Q: What does HSE06 give for a sulfur-site vacancy (V_S) in Li₂SrGeS₄ (space group I4̄2m) (remark: further charges may be stable)?
A: The charge-state transition level (+/2+) referenced to the VBM is 1.03 eV, the charge-state transition level (+/2+) under the CBM is 2.22 eV, the charge-state transition level (0/+) referenced to the VBM is 1.14 eV and the charge-state transition level (0/+) under the CBM is 2.10 eV.

Q: What does r2SCAN give for a vacancy of O next to a vacancy of O in rutile TiO2 (space group P42/mnm) (remark: sensitive to the host's soft mode; v_O–v_O(+4) may not be converged)?
A: The E(d = 3.96 Å) − E(nearest pair) for q = +4 (lowest found) is 2.31 eV and the E(d = 4.45 Å) − E(nearest pair) for q = +4 (lowest found) is 0.06 eV.

Task: estimate the r²SCAN+rVV10 with HSE06 band edges result for Ca on Sn's site in Ca5Sn2As6 (space group Pbam) (in the growth that favours it most) (remark: further charges may be stable).
Answer: defect formation energy at the valence band maximum (q = 0) 1.58 eV, defect formation energy at the valence band maximum (q = -1) 1.85 eV and defect formation energy at the valence band maximum (q = -2) 2.14 eV

Task: estimate the r²SCAN+U result for the (001) surface plane of Sr₂NiWO₆ (strontium nickel tungsten oxide) (space group I4/m) (outermost layer half a layer of Sr₂O₂, subsurface NiWO₄).
Answer: outward shift δz of outer O atoms with respect to mid-slab 0.01 angstrom and outward shift δz of outer Sr atoms with respect to mid-slab -0.37 angstrom

Q: What does r²SCAN+U give for the (011) surface plane of BaLa₂NiO₅ (barium lanthanum nickel oxide) (space group Immm) (outermost layer half a layer of Ba, subsurface O)?
A: The surface energy γ is 0.9 J/m2.

Q: What does r²SCAN+rVV10 with HSE06 band edges give for arsenic incorporated on the sulfur sublattice (As_S) in AlPS₄ (space group P4̄2c)?
A: The 300 K emission peak width (FWHM) for capture of a VBM hole by the -1 charge state is 0.36 eV.

Task: estimate the r²SCAN+U result for the (130) surface plane of CaFe₅O₇ (calcium iron oxide) (space group Cmcm) (outermost layer CaO (out of CaO₃), subsurface 2 O, 2 Fe, 2 O (out of CaO₃), 2 Fe, 2 O, 2 Fe, 2 O, 2 Fe, CaO₃, 2 Fe, 2 O, 2 O, 2 Fe, CaO₃ and 2 Fe).
Answer: magnetization integrated within the sphere around each topmost Fe atom 3.28 μB

Q: What does r²SCAN+rVV10 with HSE06 band edges give for V on Bi's site in orthorhombic Bi2Se3 (space group Pnma) (site 4c at 0.34 0.25 0.96)?
A: The charge-state transition level (+/2+) referenced to the VBM is 0.38 eV, the charge-state transition level (+/2+) under the CBM is 1.15 eV, the charge-state transition level (0/+) referenced to the VBM is 0.60 eV, the charge-state transition level (0/+) under the CBM is 0.93 eV, the charge-state transition level (-/0) referenced to the VBM is 0.97 eV and the charge-state transition level (-/0) under the CBM is 0.56 eV.

Task: estimate the HSE06 result for gallium incorporated on the aluminum sublattice (Ga_Al) in w-AlN (remark: shallow levels aren't counted).
Answer: most favorable charge state for all EF from VBM to CBM 0 e

Q: What does r2SCAN give for the (001) surface of orthorhombic LaInO3 (space group Pnma) (ending in 2 O over O, from the bulk band edges)?
A: The E_vac − E_VBM is 5.8 eV.

Q: What does r2SCAN give for the (114) surface of Ba3Cu2O5 (space group Immm) (ending in Cu over BaO)?
A: The magnetization integrated within the sphere around each topmost Cu atom is 0.01 μB.

Q: What does r2SCAN give for the (01-11) surface of Sr3ZnNb2O9 (space group P-3m1) (ending in ZnNb2O6 over Sr3O3, from the bulk band edges)?
A: The E_vac − E_VBM is 6.2 eV.

Q: What does r²SCAN+rVV10 with HSE06 band edges give for a silicon-on-selenium antisite defect (Si_Se) in CaAg₂SiSe₄ (space group I222) (remark: further charges may be stable)?
A: The zero-phonon line energy E_ZPL for capture of an electron by the defect with charge -1 is 0.60 eV, the E_rel (e⁻ capture at q = -1) is 0.40 eV, the mean phonon energy of the q → q − 1 electron-capture transition with q = -1 is 19 meV and the classical electron capture barrier ΔEb (initial charge -1) is 0.02 eV.

Task: estimate the r²SCAN+U result for a Ca₂FeO₃Cl(102) slab (space group P4/nmm) (outermost layer half a layer of Cl, subsurface O, Fe, Ca, O, O, Cl, Ca, Ca, half a layer of Cl and O).
Answer: outward shift δz of outer Cl atoms with respect to mid-slab -0.17 angstrom

Q: What does r²SCAN+rVV10 with HSE06 band edges give for S on Se's site in Ba2SeS (space group R-3m) (in the growth that favours it most) (remark: Its formation energy is below zero at every Fermi level, so either the crystal takes up this defect in bulk, or a competing phase that would limit it isn't listed)?
A: The defect formation energy at the valence band maximum (q = +1) is -0.17 eV and the defect formation energy at the valence band maximum (q = 0) is -0.16 eV.

Task: estimate the r²SCAN+rVV10 result for CoCrTe4 (space group P2/m).
Answer: ΔEf -0.2 eV per atom

Task: estimate the r2SCAN result for TiNbC₂ (titanium niobium carbide) (space group P4/mmm).
Answer: ΔEf -0.8 eV per atom

Task: estimate the r2SCAN result for the (100) surface plane of Bi₃InMo₂O₁₂ (bismuth indium molybdenum oxide) (space group C2/c) (outermost layer O, subsurface O and Mo).
Answer: outward shift δz of outer O atoms with respect to mid-slab -0.34 angstrom

Task: estimate the r²SCAN+U result for the (100) surface of SrCaCoF7 (space group Pnma) (ending in F over CaF4, from the bulk band edges).
Answer: E_vac − E_VBM 8.4 eV

Q: What does r²SCAN with HSE06 band edges give for N on O's site in SrSnO3 (space group Cmcm) (site 8f at 0 0.37 0.55) (remark: further charges may be stable)?
A: The zero-phonon energy for hole capture at a centre of charge -1 is 2.78 eV, the relaxation energy for hole capture in charge state -1 is 0.92 eV, the mean phonon energy Eph for capture of a hole by the -1 charge state is 48 meV, the lower bound to the Huang-Rhys S factor for hole capture at a centre in charge state -1 is 19.1, the classical barrier height Eb for nonradiative h⁺ capture at q = -1 is 0.95 eV and the peak emission energy Eem for hole capture at charge -1 (if radiative) is 1.87 eV.

Q: What does r2SCAN give for a Zn₂Ge₃O₈(210) slab (space group P4₃32) (outermost layer O (out of 4 O), subsurface O, half a layer of Zn, Ge₂O₃, 3 O (out of 4 O) and 2 Zn, from the bulk band edges)?
A: The E_vac − E_VBM is 8.1 eV.

Q: What does r²SCAN with HSE06 band edges give for carbon incorporated on the nitrogen sublattice (C_N) in Zn₂VN₃ (zinc vanadium nitride) (space group Cmc2₁) (lattice site 4a (0 0.35 0.85), host decomposition products as atomic reservoirs)?
A: The defect formation energy E^f for a mid-gap Fermi level is 2.90 eV.

Task: estimate the r²SCAN with HSE06 band edges result for lithium incorporated on the magnesium sublattice (Li_Mg) in La₂MgPtO₆ (lanthanum magnesium platinum oxide) (space group P2₁/c) (in the growth limit that most favours this defect) (remark: further charges may be stable).
Answer: defect formation energy at the valence band maximum (q = -1) 1.02 eV

Q: What does r2SCAN give for a Ba(NH₃)(BH₄)₂(101) slab (space group Pnma) (outermost layer 2 H, subsurface half a layer of H and H, from the bulk band edges)?
A: The electron affinity χ is 0.8 eV.